DFT results

1. La2O2Te (I4/mmm, no. 139): r2SCAN+D3 lattice constant a 4.114 Å, lattice constant c 13.065 Å; vs expt.: a = 4.12, c = 13.1 Å (tetragonal)